Simulation summary

YMn2ScO6 [P31m] | r2SCAN | magnetization allowing for noncollinear spins 0.00 T | net magnetic moment per magnetic atom with unconstrained spin directions 0.00 μB
MnTiN2 [P6_3mc, hexagonal] | r2SCAN | magnetization allowing for noncollinear spins 0.00 T | net magnetic moment per magnetic atom with unconstrained spin directions 0.00 μB
FeRhO3 [R3m, rhombohedral] | r2SCAN+U | magnetization allowing for noncollinear spins 0.00 T | net magnetic moment per magnetic atom with unconstrained spin directions 0.00 μB
Fe3TiO6 [Cm, monoclinic] | r2SCAN+U | magnetization allowing for noncollinear spins 0.05 T | net magnetic moment per magnetic atom with unconstrained spin directions 0.16 μB
Ba3Fe4O9 [Im-3] | r2SCAN+U | magnetization allowing for noncollinear spins 0.00 T | E_FM − E_min (minimum over collinear and non-collinear orders) 260 meV per magnetic atom
FeScGaIrO6 [P31m, trigonal] | r2SCAN | magnetization allowing for noncollinear spins 0.00 T | net magnetic moment per magnetic atom with unconstrained spin directions 0.00 μB
hexagonal FeInO3 | r2SCAN | magnetization allowing for noncollinear spins 0.00 T | net magnetic moment per magnetic atom with unconstrained spin directions 0.00 μB
MnFeZr2O5N [P31m] | r2SCAN+U | magnetization allowing for noncollinear spins 0.00 T | net magnetic moment per magnetic atom with unconstrained spin directions 0.00 μB